Simulation summary

## NiRuGeSi (Pm, #6), (001)-plane biaxial strain: -1%
LDA results
remark: doubtful
D(E) averaged from about 0.2 eV below to about 0.2 eV above EF: 0.293 states/eV per atom

## InLaN2 (P4/mmm, #123)
PBEsol results
D(E) averaged from about 0.2 eV below to about 0.2 eV above EF: 0.342 states/eV per atom
average vF: 3.044 10⁵ m/s

## NiFeB (Ima2, #46)
TPSS results
D(E) averaged from about 0.2 eV below to about 0.2 eV above EF: 0.644 states/eV per atom
spin polarisation near the Fermi level: -43.22 %
max. atomic spin moment ms: 2.136 μB

## Nb2Si3C3Sn2 (P3m1, #156), constrained to the Ge2Si3C3Sn2 lattice
rev-vdW-DF2 results
D(E) averaged from about 0.2 eV below to about 0.2 eV above EF: 0.803 states/eV per atom